DFT results

1. H interstitial at the asymmetric Σ75 (3 -4 0)/(2 -11 10) grain boundary in fcc Cu (misorientation 52.2°), MLIP stability rank 107/151 (rank 1 most stable), solute coverage 1.04 atoms/nm²: LAK + Landauer transport (remark: the same calculation in r2SCAN missed its lab check on pure metals' clean boundaries; may depend on the cell's size) Δγ_GB (specific resistance change from the clean GB) 0.016 fΩ m², ASR (area-specific resistance) 0.218 fΩ m², mean probability of electron backscattering at the interface 20.3 %, Landauer–Büttiker conductance per unit area 0.9301 ×10¹⁵ S/m²
2. interstitial O at the asymmetric 33.6° grain boundary (-2 -13 5)/(-3 -3 2) (Σ33) in bcc Mo, site ranked 37 of 90 from the most stable by a learned potential, 0.72 solute atoms per nm²: LAK + Landauer transport (remark: the same calculation in r2SCAN missed its lab check on pure metals' clean boundaries) Δγ_GB (specific resistance change from the clean GB) 0.113 fΩ m², ASR (area-specific resistance) 0.999 fΩ m², average reflection probability R for electrons incident from the (-2 -13 5) grain 54.2 %, average reflection probability R for electrons incident from the (-3 -3 2) grain 53.7 %, Landauer–Büttiker conductance per unit area 0.5400 ×10¹⁵ S/m²
3. hcp Ru (10-12)[1-210] symmetrical tilt grain boundary containing Cl, Ru-site substitution, solute areal density 5.84 nm⁻²: PBEsol + Landauer transport (remark: the same calculation in r2SCAN missed its lab check on pure metals' clean boundaries; may not be converged) Δγ_GB (specific resistance change from the clean GB) 0.359 fΩ m², ASR (area-specific resistance) 0.904 fΩ m², mean probability of electron backscattering at the interface 61.0 %, Landauer–Büttiker conductance per unit area 0.6751 ×10¹⁵ S/m²
4. B solute at the fcc Ir Σ3 (112)[1-10] STGB, interstitial solute, N/A = 5.52 nm⁻²: PBEsol + Landauer transport (remark: the same calculation in r2SCAN missed its lab check on pure metals' clean boundaries; may not be converged) Δγ_GB (specific resistance change from the clean GB) -0.051 fΩ m², ASR (area-specific resistance) 0.512 fΩ m², mean probability of electron backscattering at the interface 50.7 %, Landauer–Büttiker conductance per unit area 0.9910 ×10¹⁵ S/m²
5. Cu_Ni at the Σ5(310)[001] STGB in NiAl (CsCl structure), 1.29 solutes per nm² of boundary: r2SCAN + Landauer transport (remark: this method missed its lab check on pure metals' clean boundaries; may not be converged) Δγ_GB (specific resistance change from the clean GB) 0.001 fΩ m², ASR (area-specific resistance) 0.575 fΩ m², mean probability of electron backscattering at the interface 36.5 %, Landauer–Büttiker conductance per unit area 0.6352 ×10¹⁵ S/m²
6. Ru_Al at the Σ5(310)[001] STGB in RuAl (CsCl structure), 1.18 solutes per nm² of boundary: LAK + Landauer transport (remark: the same calculation in r2SCAN missed its lab check on pure metals' clean boundaries; may not be converged) Δγ_GB (specific resistance change from the clean GB) -0.010 fΩ m², ASR (area-specific resistance) 2.56 fΩ m², mean probability of electron backscattering at the interface 76.9 %, Landauer–Büttiker conductance per unit area 0.3008 ×10¹⁵ S/m²
7. nickel impurity at the Σ5 (210)[001] symmetric tilt boundary in fcc rhodium, Rh-site substitution, solute areal density 3.1 nm⁻²: PBEsol + Landauer transport (remark: the same calculation in r2SCAN missed its lab check on pure metals' clean boundaries; what a magnetic solute adds depends strongly on the functional; the functionals differ on the solute's moment; may not be converged; its magnetic state is unsure) Δγ_GB (specific resistance change from the clean GB) 0.098 fΩ m², ASR (area-specific resistance) 0.416 fΩ m², mean probability of electron backscattering at the interface 49.3 %, Landauer–Büttiker conductance per unit area 1.187 ×10¹⁵ S/m²